tetragonal BaTiO3 (P4mm), Pd on Ba's site
functional: DFT (r2SCAN)
remark: the perfect host is probably unstable at 0 K; the spin is unsure
number of singly occupied orbitals in the +2 charge state: 0.0
number of singly occupied orbitals in the +1 charge state: 1
number of singly occupied orbitals in the 0 charge state: 0.0
number of singly occupied orbitals in the -1 charge state: 1
number of singly occupied orbitals in the -2 charge state: 0.0
local magnetic moment on the Pd atom in charge state +1, within its PAW sphere: 0.54 Bohr magnetons

hydroxylated α-Al2O3(0001), with 15.3 bridging OH per nm², reaction O-H* + InCp → O-In* + CpH (first ligand exchange), 1.37 nm² cell
functional: r²SCAN+rVV10
TS bond length of the new H-C bond: 1.36 Å
TS bond length of the new In-O bond: 2.41 Å
TS bond length of the scissile O-H bond: 1.32 Å
In-C distance at the transition state (a bond that the reaction breaks, shortest of 5): 3.03 Å
In-C distance at the transition state (a bond that the reaction breaks, longest of 5): 3.18 Å
lower bound on the imaginary frequency of the transition state: 1159 cm⁻¹

HfO2:Mg (Pca2₁, 6.25% cation-site substitution, 3.12% of O sites vacant for charge balance), (111) thin film, in-plane biaxial strain -2%, one Hf30Mg2O62 quasirandom supercell, homogeneous ferroelectric switching with the path passing through the tetragonal polymorph
functional: DFT (r2SCAN)
remark: not checked against measurements; the tetragonal structure is distorted
energy barrier to polarisation reversal, ΔEb: 40.3 meV per formula unit
energy of the switched state referenced to the as-built state, dopants staying on the same sites: 12.2 meV per formula unit
½ΔP on switching, c-axis component: 47.0 μC cm⁻²

SiH3Cl* → SiH2Cl* + H*, Co/Si-terminated CoSi(100), 1.3 iPr-amd nm⁻² precoverage, 1.56 nm² cell, iPr-amd: N,N'-diisopropylacetamidinate
functional: r²SCAN+rVV10//rev-vdW-DF2
remark: not checked against measurements; it may split as it lands; the slab's lower magnetic state isn't used
ΔrE for separately adsorbed species: -0.37 eV

hydroxylated monoclinic HfO2(001), with 7.6 bridging OH per nm², surface Hf atom (bonded to 6 O, and to P of the adsorbate; 1.1 Å below the adsorbate-free surface's top heavy atom) beside intact adsorbed PH3, coverage 0.95 per nm²
functional: r²SCAN on r²SCAN+rVV10 geometries
Bader effective charge of hafnium in the ground state: 2.60 e
atoms-in-molecules (AIM) charge on Hf with the core vacancy present and its charge counted: 2.72 e

wurtzite AlN, Si(Al)-V(Al) associate, total spin moment of 3 μB in the +1 charge state and 2 μB in the 0 charge state
functional: hybrid DFT (HSE06)
remark: the spin is unsure
E(1+/0) - E_VBM: 1.34 eV
E_CBM - E(1+/0): 4.26 eV

the reaction CH3CH(CH3)OH* → CH3C(CH3)OH* + H* on Mo(110) precovered with 5.3 I per nm², 1.12 nm² cell
functional: RPBE//rev-vdW-DF2
remark: the layer rearranges into a higher form than its reference, and a lower one may exist
TS energy vs. gas-phase reactant: 2.55 eV
TS energy shift, covered minus clean surface, gas-referenced: 1.58 eV

amorphous InGaO_x (In/Ga = 1/1), O atom (bonded to 3 Ga at 1.85 to 1.95 Å), no defects, quench #5
functional: r²SCAN with semicore states
remark: such values missed their lab check; a learned potential made the glass
¹⁷O quadrupolar coupling constant C_Q: 5.25 MHz

α-cristobalite SiO2(101) with 2.4 OSiMe3 and 2.4 OH per nm², C atom (in a molecule with no bond to the surface; bonded to 3 H and C; C-C 1.54 Å; one of 5 alike) of intact adsorbed 2,2,6,6-tetramethyl-3,5-heptanedione (enol), coverage 0.61 per nm²
functional: HSE06 ΔSCF on r²SCAN+rVV10 geometries
remark: its lab check passed, but had no case like this; one of several forms of this termination
C 1s BE (vs. E_vac of the adsorbate-free surface, one-point calibration to experiment): 290.20 eV

Al/Nb-substituted BaTiO3 in the perovskite structure (1 Ti-site Al and 1 Ti-site Nb per 8 f.u.), stress-free monoclinic cell (Cm), most stable ordering examined, a ≤ b ≤ c in pseudocubic notation, constant-strain values for one domain at 0 K
functional: DFT (LDA)
remark: the same calculation in r2SCAN+rVV10 missed its lab check; the cell is polar, so this may be a frozen ferroelectric's response
average static permittivity ⟨εs⟩: 94.8
static dielectric tensor component εaa: 89.7
b-axis static dielectric constant: 97.3
static permittivity εc: 97.3

V_As–H complex near the interface of Al2O3 with As-terminated GaAs(001), 0.7 Å into the GaAs from its upper (001) interface with Al2O3, arsenic-terminated (interface 1)
functional: TASK
remark: one site in one model; a metastable level in HSE06; its depth differs with its charge; the same calculation in HSE06 missed its lab check
ε(+2/+1) − E_VBM, GaAs: 0.32 eV

Hf0.75Zr0.25O2:Y (Pca2₁, 12.5% cation-site substitution, 3.12% of O sites vacant for charge balance), stress-free, single Hf21Zr7Y4O62 special quasirandom structure, collective polarization reversal through the Pbcm intermediate with oxygen crossing the cation planes
functional: HSE06 on r²SCAN+rVV10 geometries
calculated band-gap energy (at the transition state): 4.79 eV